DFT results

Within r²SCAN+rVV10, Hf2Si3 [I-4m2] is found to have a G of 105 GPa and a Young's modulus of 255 GPa.
Within DFT (r2SCAN), the (10-10) surface of CsBaSb [P-62m, #189] is found to have a specific surface energy of 0.4 J/m2.
Within perturbation theory (r²SCAN), Sb2Te3 [C2/m, #12] (temperature: 600, bands: hse06, carriers: electrons, doping: 19) is found to have an ε∞ (AMSET input) of 27.8.
Ge2VO6 [P42/mnm, #136] (temperature: 300) was studied in hybrid DFT (HSE06), where its Γ_4ph/Γ_total of heat-carrying modes (300 K, BTE, HSE06) equals 3.1 %, its phonon mean free path at which the normalized cumulative κL reaches 0.5 (BTE with HSE06, T = 300 K) equals 65.4 nm and its increase in lattice thermal conductivity on isotopic purification at 300 K (HSE06) equals 3.1 %.
Within r²SCAN+U, Cs3CuO3 [Pbca, #61] is found to have a net magnetization of 0.0 μB per atom.
The (111) surface of m-HfO2 was studied in DFT (r2SCAN), where its specific surface energy equals 1.5 J/m2.
Within r²SCAN+rVV10, cubic Laves phase TaCr2 is found to have a current spin polarization P (majority minus minority) of 0.00 %, a √⟨v_F²⟩ of 3.25 10⁵ m/s, a minimum plasma frequency over all directions of 4.18 eV, a bulk resistivity times mean free path, ρ0λ of 10.2 10⁻¹⁶ Ω m², a product of bulk resistivity and mean free path along the most favourable axis of 10.2 10⁻¹⁶ Ω m² and a ρ × λ (worst-case axis) of 10.2 10⁻¹⁶ Ω m².
Within DFT (r2SCAN), Sn3W2O9 [P63/m, #176] is found to have a mean atomic volume of 17 Å³ per atom.
ZnSnTe2 [R3m, #160] was studied in hybrid DFT (HSE06), where its formation energy per atom equals -0.4 eV atom⁻¹.
Within hybrid DFT (HSE06), CaAs2O6 [P63/mcm, #193] (temperature: 300) is found to have a c-axis κl at T = 300 K obtained by solving the BTE at the HSE06 level of 8.05 W m⁻¹ K⁻¹.
Within DFT (PBEsol), RuBe2Si [P4/mmm, #123] is found to have a minimum plasma frequency over all directions of 4.77 eV, a largest principal plasma frequency of 6.20 eV, an a-axis plasma energy ħω_p of 4.77 eV, a plasma frequency ωp along b of 4.77 eV, a plasma frequency along the c axis of 6.20 eV and a √⟨v_F²⟩ of 7.39 10⁵ m/s.
Within DFT (r2SCAN), K3NaGa4O8 [P21] is found to have a κL along a at 300 K (BTE, r2SCAN) of 2.09 W m⁻¹ K⁻¹, a lattice contribution to the thermal conductivity along b at 300 K (Boltzmann transport, r2SCAN meta-GGA) of 1.84 W m⁻¹ K⁻¹, a r2SCAN BTE lattice thermal conductivity along c at 300 K of 1.43 W m⁻¹ K⁻¹, a MFP below which phonons contribute 50% of κ_lat at 300 K (r²SCAN, BTE) of 20.9 nm, an average lattice thermal conductivity κL at 300 K without isotope scattering (Boltzmann transport equation, r2SCAN) of 1.79 W m⁻¹ K⁻¹ and a four-phonon scattering fraction for heat-carrying modes at 300 K from the Boltzmann transport equation with r2SCAN of 14.2 %.
NbVO3F [Cc, #9] was studied in r²SCAN+U, where its bulk elastic modulus equals 152 GPa.
The (0001) surface of SrBi2O6 [P-31m, #162] was studied in r²SCAN+rVV10, where its valence band maximum below the vacuum level equals 5.6 eV.
The (114) surface of ErScZr2Ru4 [P4mm] was studied in DFT (r2SCAN), where its specific surface energy equals 2.2 J/m2.
Within DFT (r2SCAN), the (211) surface of HfZnGa2 [P4/mmm, #123] is found to have a specific surface energy of 1.4 J/m2.
Ca3Si8P14 [P21/c] was studied in hybrid DFT (HSE06), where its formation energy per atom equals -0.5 eV atom⁻¹.
Within Boltzmann equation in PET-MAD, on a structure that the potential relaxed and DFT didn't, SrPtO3 [Cmcm, #63] (temperature: 300) is found to have a coherence (tunnelling) conductivity normalised to total κL at 300 K (BTE, MLIP force constants) of 0.55 %, a τ_4ph⁻¹/τ_tot⁻¹ for heat-carrying phonons at T = 300 K (machine-learned potential, Boltzmann equation) of 6.0 %, a phonon MFP at 50% of cumulative κL at 300 K from the Boltzmann transport equation with an MLIP of 62.9 nm, a lattice thermal conductivity κa at 300 K (Boltzmann transport, ML potential) of 47.43 W m⁻¹ K⁻¹, a lattice thermal conductivity κb at 300 K from BTE calculations with an ML potential of 14.10 W m⁻¹ K⁻¹ and a lattice contribution to the c-axis thermal conductivity at 300 K from Boltzmann transport theory with a machine learning potential (MLP) of 24.92 W m⁻¹ K⁻¹.
Ni2SiO4 [Fd-3m] (temperature: 300) was studied in r²SCAN+U (remark: without scattering by spins), where its maximum directional κL at 300 K from the r2SCAN+U phonon Boltzmann transport equation equals 29.13 W m⁻¹ K⁻¹, its average lattice thermal conductivity of the isotopically pure crystal at 300 K (BTE, r2SCAN+U) equals 29.90 W m⁻¹ K⁻¹, its lattice thermal conductivity along the a axis at 300 K from the Boltzmann transport equation with r2SCAN+U equals 29.13 W m⁻¹ K⁻¹, its b-axis κL at 300 K from the phonon BTE with r2SCAN+U equals 29.13 W m⁻¹ K⁻¹ and its c-axis lattice thermal conductivity at 300 K from the Boltzmann transport equation with r2SCAN+U equals 29.13 W m⁻¹ K⁻¹.
cubic inverse Heusler Mn2IrGa was studied in OFR2, where its largest local moment equals 3.09 μ_B, its spontaneous magnetization equals 0.46 T and its absolute DOS spin polarization at EF equals 99 %.
Within DFT (r2SCAN), Y3InTe6 [C2/m, #12] is found to have a net magnetization of 0.0 μB per atom.
Within DFT (r2SCAN), the (230) surface of Sm11Rh4Hg9 [Cmmm] is found to have a specific surface energy of 1.0 J/m2.
Within Boltzmann equation in PET-MAD, on a structure that the potential relaxed and DFT didn't, ZnAlPSe [R3m, #160] (temperature: 300) is found to have a mean phonon thermal conductivity κph at 300 K from the Peierls-Boltzmann equation with a learned interatomic potential of 18.01 W m⁻¹ K⁻¹, a lattice thermal conductivity along the most conductive direction at 300 K from the Boltzmann transport equation with a machine-learned potential of 21.85 W m⁻¹ K⁻¹, a lattice contribution to the thermal conductivity at 300 K, minimized over direction (Boltzmann equation, ML interatomic potential) of 10.35 W m⁻¹ K⁻¹, a κL,max/κL,min at 300 K (MLIP, BTE) of 2.11, an average lattice thermal conductivity without isotope scattering at 300 K from the Boltzmann transport equation with a machine-learned interatomic potential of 18.67 W m⁻¹ K⁻¹ and a MLIP-predicted mean relative line width of the phonon modes at 300 K from the Peierls-Boltzmann equation of 0.62 %.
PdBr2 [R-3, #148] was studied in DFT (r2SCAN), where its net magnetization equals 0.0 μB per atom.